{"compound": "TiGeSi(010) slab", "space_group": "Fdd2", "system": "8.6 Å film", "method": "DFT-PBEsol", "mean distance to the nearest neighbour [Å]": 2.571, "distance between the film's outermost nuclei [Å]": 6.733, "shortest distance between two atoms [Å]": 2.541}
{"compound": "ordered W0.25Mo0.75(0001) slab", "space_group": "R-3m", "system": "3.6 Å film", "method": "DFT-PBEsol", "mean distance to the nearest neighbour [Å]": 2.446, "distance between the film's outermost nuclei [Å]": 2.386, "shortest distance between two atoms [Å]": 2.283}
{"compound": "ordered W0.5Mo1.5N(100) slab", "space_group": "Imm2", "system": "8.4 Å film", "method": "DFT-PBE", "mean distance to the nearest neighbour [Å]": 2.079, "distance between the film's outermost nuclei [Å]": 6.656, "shortest distance between two atoms [Å]": 1.985}
{"compound": "InZnNiSb(11-20) slab", "space_group": "P3m1", "system": "4.2 Å film", "method": "DFT-PBE", "mean distance to the nearest neighbour [Å]": 2.522, "distance between the film's outermost nuclei [Å]": 3.253, "shortest distance between two atoms [Å]": 2.487}
{"compound": "TiSi", "system": "(010) slab, about 8 Å thick, with Zr for the outermost Ti", "method": "DFT-PBE", "mean distance to the nearest neighbour [Å]": 2.647, "height between the outermost atoms [Å]": 7.016, "distance from a replaced site to the nearest atom of the rest of the film [Å]": 2.662}
{"compound": "Ru", "system": "(001) slab, about 10 Å thick, with Mo for the outermost Ru", "method": "DFT-PBE", "mean distance to the nearest neighbour [Å]": 2.685, "height between the outermost atoms [Å]": 7.726, "distance from a replaced site to the nearest atom of the rest of the film [Å]": 2.746}
{"compound": "alpha-Ti(0001) slab", "space_group": "P63/mmc", "system": "11.5 Å film", "method": "DFT-PBEsol", "mean distance to the nearest neighbour [Å]": 2.745, "distance between the film's outermost nuclei [Å]": 8.958, "shortest distance between two atoms [Å]": 2.710}
{"compound": "CoNiGeSi", "space_group": "P21", "system": "(100) surface, 4.5 Å film", "method": "DFT-PBEsol", "mean distance to the nearest neighbour [Å]": 2.326, "distance between the film's outermost nuclei [Å]": 3.078, "shortest distance between two atoms [Å]": 2.272}
{"compound": "BiSb3Se2Te2S2", "system": "isolated sheet", "method": "DFT-PBEsol", "mean distance to the nearest neighbour [Å]": 2.743, "height between the outermost atoms [Å]": 7.335, "lattice constant a [Å]": 4.070, "lattice constant b [Å]": 7.041, "mean distance from Te to its 3 nearest neighbours [Å]": 2.984, "mean distance from S to its 3 nearest neighbours [Å]": 2.683}
{"compound": "NbCuCs2Se4(100) slab", "space_group": "Fddd", "system": "5.7 Å film", "method": "DFT-PBEsol", "mean distance to the nearest neighbour [Å]": 2.656, "distance between the film's outermost nuclei [Å]": 6.400, "shortest distance between two atoms [Å]": 2.275}
{"compound": "η-Sn4Au(001) slab", "space_group": "Ccce", "system": "6.4 Å film", "method": "DFT-PBEsol", "mean distance to the nearest neighbour [Å]": 2.700, "shortest distance between two atoms [Å]": 2.683}
{"compound": "Ga2CaAs2(11-20) slab", "space_group": "R-3m", "system": "4.0 Å film", "method": "DFT-PBE", "mean distance to the nearest neighbour [Å]": 2.536, "distance between the film's outermost nuclei [Å]": 2.247, "shortest distance between two atoms [Å]": 2.440}
{"compound": "WSiC2(11-20) slab", "space_group": "P63mc", "system": "7.7 Å film", "method": "DFT-PBEsol", "mean distance to the nearest neighbour [Å]": 1.889, "distance between the film's outermost nuclei [Å]": 6.517, "shortest distance between two atoms [Å]": 1.791}
{"compound": "LaIrNiAs2", "space_group": "P4/nmm", "system": "(100) surface, 4.4 Å film", "method": "DFT-PBE", "mean distance to the nearest neighbour [Å]": 2.482, "distance between the film's outermost nuclei [Å]": 2.924, "shortest distance between two atoms [Å]": 2.376}
{"compound": "CuBaO2(001) slab", "space_group": "Cmcm", "system": "8.0 Å film", "method": "DFT-r2SCAN", "mean distance to the nearest neighbour [Å]": 2.056, "distance between the film's outermost nuclei [Å]": 6.113, "shortest distance between two atoms [Å]": 1.852}
{"compound": "ordered Na0.5Li0.5O2(110) slab", "space_group": "P2/m", "system": "10.2 Å film", "method": "DFT-PBEsol", "mean distance to the nearest neighbour [Å]": 1.621, "distance between the film's outermost nuclei [Å]": 8.537, "shortest distance between two atoms [Å]": 1.341}
{"compound": "ordered Sc0.4In0.2Al0.4N(110) slab", "space_group": "C2/m", "system": "11.7 Å film", "method": "DFT-PBE", "mean distance to the nearest neighbour [Å]": 2.008, "distance between the film's outermost nuclei [Å]": 11.13, "shortest distance between two atoms [Å]": 1.872}
{"compound": "W2Ta2CN3(11-20) slab", "space_group": "P3m1", "system": "4.4 Å film", "method": "DFT-PBEsol", "mean distance to the nearest neighbour [Å]": 2.078, "distance between the film's outermost nuclei [Å]": 2.797, "shortest distance between two atoms [Å]": 2.040}
{"compound": "SnSb(100) slab", "space_group": "I-4m2", "system": "6.1 Å film", "method": "DFT-PBE", "mean distance to the nearest neighbour [Å]": 3.106, "distance between the film's outermost nuclei [Å]": 3.388, "shortest distance between two atoms [Å]": 3.106}
{"compound": "InKS2(110) slab", "space_group": "I-42d", "system": "10.1 Å film", "method": "DFT-PBEsol", "mean distance to the nearest neighbour [Å]": 2.581, "distance between the film's outermost nuclei [Å]": 8.704, "shortest distance between two atoms [Å]": 2.314}
{"compound": "CrTi2N3(001) slab", "space_group": "Immm", "system": "4.4 Å film", "method": "DFT-PBEsol", "mean distance to the nearest neighbour [Å]": 2.026, "distance between the film's outermost nuclei [Å]": 2.902, "shortest distance between two atoms [Å]": 1.982}
{"compound": "MgCdSSe", "space_group": "P3m1", "system": "(11-20) surface, 6.3 Å film", "method": "DFT-r2SCAN", "mean distance to the nearest neighbour [Å]": 2.454, "distance between the film's outermost nuclei [Å]": 4.481, "shortest distance between two atoms [Å]": 2.365}
{"compound": "Al(001) slab", "system": "10.1 Å film", "method": "DFT-PBE", "mean distance to the nearest neighbour [Å]": 2.855, "distance between the film's outermost nuclei [Å]": 8.205, "shortest distance between two atoms [Å]": 2.853}
{"compound": "Al3As2Sb(100) slab", "space_group": "Imm2", "system": "8.3 Å film", "method": "DFT-PBEsol", "mean distance to the nearest neighbour [Å]": 2.479, "distance between the film's outermost nuclei [Å]": 7.024, "shortest distance between two atoms [Å]": 2.433}
{"compound": "rocksalt ZnO(110) slab", "space_group": "Fm-3m", "system": "4.6 Å film", "method": "DFT-PBE", "mean distance to the nearest neighbour [Å]": 2.112, "distance between the film's outermost nuclei [Å]": 2.918, "shortest distance between two atoms [Å]": 2.108}
{"compound": "Cu2Pt(001) slab", "space_group": "Immm", "system": "11.9 Å film", "method": "DFT-PBE", "mean distance to the nearest neighbour [Å]": 2.591, "distance between the film's outermost nuclei [Å]": 10.40, "shortest distance between two atoms [Å]": 2.574}
{"compound": "ZrCo2Si2(100) slab", "space_group": "I4/mmm", "system": "7.4 Å film", "method": "DFT-PBEsol", "mean distance to the nearest neighbour [Å]": 2.327, "distance between the film's outermost nuclei [Å]": 5.864, "shortest distance between two atoms [Å]": 2.193}
{"compound": "HfTiN2", "space_group": "P4/nmm", "system": "(100) surface, 9.4 Å film", "method": "DFT-PBE", "mean distance to the nearest neighbour [Å]": 2.099, "distance between the film's outermost nuclei [Å]": 7.812, "shortest distance between two atoms [Å]": 2.005}
{"compound": "CdPbSeTe(11-20) slab", "space_group": "R3m", "system": "6.4 Å film", "method": "DFT (LDA)", "mean distance to the nearest neighbour [Å]": 2.719, "distance between the film's outermost nuclei [Å]": 5.159, "shortest distance between two atoms [Å]": 2.587}
{"compound": "ordered Mg0.2Cd0.8Se(11-20) slab", "space_group": "R3m", "system": "8.7 Å film", "method": "DFT-PBE", "mean distance to the nearest neighbour [Å]": 2.607, "distance between the film's outermost nuclei [Å]": 7.034, "shortest distance between two atoms [Å]": 2.536}
{"compound": "La3Sn7", "space_group": "Cmmm", "system": "(100) surface, 6.8 Å film", "method": "DFT (LDA)", "mean distance to the nearest neighbour [Å]": 3.151, "distance between the film's outermost nuclei [Å]": 4.817, "shortest distance between two atoms [Å]": 2.869}
{"compound": "delafossite CoPdO2(11-20) slab", "system": "8.4 Å film", "method": "DFT-PBEsol", "mean distance to the nearest neighbour [Å]": 1.884, "distance between the film's outermost nuclei [Å]": 7.008, "shortest distance between two atoms [Å]": 1.824}